[hybrid DFT (HSE06)] WTiSi2C4 (11-20) in P3m1, 4.7 Å film (remark: doubtful: it includes the strain energy of another functional's geometry): surface energy per unit area = 2.24 J/m2